When the reaction H3PO4 + Sn(OH)3(OSi(OH)3) → Sn(OH)3(OP(O)(OH)2) + Si(OH)4 in aqueous solution (un-ionized molecules at 1 M in pure water, without explicit solvation) is calculated with ωB97M-V/C-PCM//B3LYP-D4 (remark: checked against only a few measurements), the Gibbs free energy of reaction at 25 °C is -3.7 kJ/mol.

We ran rev-vdW-DF2 on r²SCAN+rVV10 geometries on one Co atom on suspended single-layer 1T-HfS2 with a closest-spaced pair of V_S, one per face (remark: not checked against measurements) and found that its permeation barrier across the sheet, referenced to the landing site is 1.64 eV.